Computed values

We ran HISS on a Ge dangling bond (backed by three O) near the interface of GeO2 on Ge(001) (3.7 Å into the amorphous GeO2 from interface 2, total charge 0, reaction: Ge-H + HCl → Ge-Cl + H2) (remark: one path at one site in one model; not checked against measurements) and found that its energy of the transition state relative to the neutral passivated site alone and HCl in the gas is 2.68 eV, its energy of the final state relative to the neutral passivated site alone and HCl in the gas is 0.37 eV and its reaction energy from separated reactants to separated products is 0.11 eV.